Calculated properties

| compound | symmetry | case | functional | result |
|---|---|---|---|---|
| cesium lithium chromate | F-43m, #216 | +3% biaxial strain in (111), no Poisson relaxation | PET-MAD-S 1.6 (machine-learned potential) | lowest ω_opt(Γ) (< 0 if imaginary) 46.73 cm^-1 |
| MgCaF4 | Cmmm | - | SevenNet-l3i5 (machine-learned potential) | lowest ω_opt(Γ) (< 0 if imaginary) 63.29 cm^-1 |
| SiSn | P6₃mc, #186 | -0.5% isotropic strain within the (0001) plane | optB88-vdW | lowest ω_opt(Γ) (< 0 if imaginary) 39.41 cm^-1 |
| LiCoOSe | R3m, #160 | P = 1.5 GPa | PBEsol | lowest ω_opt(Γ) (< 0 if imaginary) 187.3 cm^-1 |
| In₃Al | P4/mmm, #123 | - | WC | lowest ω_opt(Γ) (< 0 if imaginary) 31.87 cm^-1 |
| Cs₃BrI₂ | P4/mmm, #123 | +0.5% isotropic strain within the (001) plane | LDA | lowest ω_opt(Γ) (< 0 if imaginary) 31.28 cm^-1 |
| GeSi₃ | C2, #5 | -4.5% isotropic strain within the (001) plane | MACE-MPA-0 (machine-learned potential) | lowest ω_opt(Γ) (< 0 if imaginary) 76.46 cm^-1 |
| AgBeSb | P6₃mc, #186 | - | PET-MAD-S 1.6 (machine-learned potential) | lowest ω_opt(Γ) (< 0 if imaginary) 33.40 cm^-1 |
| Sc3AlN4 | P4/mmm | - | PET-OMat-S (machine-learned potential) | lowest ω_opt(Γ) (< 0 if imaginary) -82.93 cm^-1 |
| Y2AlBN4 | Pm | - | PBEsol | lowest ω_opt(Γ) (< 0 if imaginary) -617.3 cm^-1 |
| LiCa₃MgB₃N₆ | R-3m, #166 | +1.2% isotropic strain within the (0001) plane | PBEsol | lowest ω_opt(Γ) (< 0 if imaginary) 116.4 cm^-1; average high-frequency dielectric constant 4.580; n_avg (long-wavelength limit, mean over directions) 2.140; n_e − n_o -0.036 |
| AlNO₄ | P3₁21, #152 | - | SevenNet-0 (machine-learned potential) | lowest ω_opt(Γ) (< 0 if imaginary) 86.39 cm^-1 |